Simulation summary

Crystal & Symmetry & System & observed & Functional & Remark & CBM effective mass [mₑ] \\
\hline
InGaAlP₃ & #156 & - & - & revTPSS & - & 0.13 \\
Ruddlesden-Popper Sr₂ZrO₄ & - & P = 12 GPa & - & rVV10 & doubtful & 0.50 \\
ordered Si₀.₆₂₅Ge₀.₃₇₅ & #215 & +2.4% isotropic strain within the (111) plane & - & GLLB-SC & doubtful & 0.33 \\
scheelite-type AgTcO4 & I41/a & +3% uniaxial strain along [001] & - & optB88-vdW & - & 1.04 \\
Sn3S4Se2 & - & sheet & - & PBE & doubtful & 0.35 \\
alpha-Sr₃P₂O₈ & - & biaxially strained by +1.6% in the (0001) plane, cell otherwise fixed & - & PBE & - & 0.42 \\
CaPbZrTiO6 & P4mm & - & - & PBEsol & doubtful & 0.78 \\
3R-gallium(II) selenide & - & -1% isotropic strain within the (0001) plane & unstrained GaSe (phase not stated): electron mass 1.6 m_e (along c) & optB88-vdW & - & 0.10 \\
ordered Si₁.₅Ge₁.₅N₄ & #6 & +1% isotropic strain within the (001) plane & - & mBJ & - & 0.38 \\
SrCaZr2O6 & P4/mmm & - & - & LDA & - & 0.49 \\
Hf₂TiO₆ & #164 & - & - & r2SCAN+rVV10 & - & 2.23 \\
PbO (lead monoxide) & - & 2D form, +1.2% in-plane uniaxial strain perpendicular to the shortest lattice vector & - & PBE & - & 0.43 \\